1. CoVO3 [Cmcm]: PET-OMat-S (machine-learned potential) bulk modulus K 112 GPa
2. Sc3Bi2Se [Immm]: PBEsol bulk modulus K 71 GPa